Task: estimate the r2SCAN-D4//ωB97X-D3(BJ) result for gaseous Mo(NH2NH)Br3 (remark: the singlet is spin-contaminated, so the true gap may be twice this).
Answer: energy of the singlet relative to the triplet 38.9 kJ/mol

Task: estimate the r2SCAN-D4//ωB97X-D3(BJ) result for gaseous MoHCpCl2 (remark: the singlet is spin-contaminated, so the true gap may be twice this).
Answer: energy of the singlet relative to the triplet 10.5 kJ/mol